Calculated properties

a free-standing (011) film of 5 cation layers cut from polar orthorhombic (Pca21) ZrO2, polar axis c, bare by r2SCAN+rVV10 (remark: not checked against measurements; it may have no barrier to the lower form; only metastable; the k-mesh can miss a band edge) => ionisation potential at the positive polar surface 4.88 eV, ionization energy of the negative polar surface 6.19 eV, EA (positive polar face) 1.85 eV, electron affinity of the negative polar surface 3.17 eV, theoretical energy band gap (counting any surface states) 3.0 eV